Calculated properties

1. Y3BiC6N12 in R3: CAM-B3LYP calculated energy gap 7.15 eV
2. SrGa5 in P6/mmm, (11-20) surface, 6.8 Å film: r2SCAN meta-GGA calculated energy gap 0.00 eV
3. CaIn2Ir4Sn4 in I-42m, (001) surface, 4.8 Å film: DFT (PBEsol) calculated energy gap 0.00 eV
4. AgCu2Al2In2 in Amm2: TM calculated energy gap 0.00 eV
5. Sc3GaO in Cmcm, (110) surface, 9.5 Å film: DFT (PBEsol) calculated energy gap 0.00 eV
6. PtTe, (101) film, about 14 Å thick, with Se for the outermost Te: HSE06 hybrid DFT calculated energy gap 0.73 eV
7. AcOH in #166, (10$\bar{1}$0) slab, 3.6 Å film: HISS calculated energy gap 4.34 eV
8. SnPtS$_{4}$ in #12: HSE06+D3(BJ) calculated energy gap 1.79 eV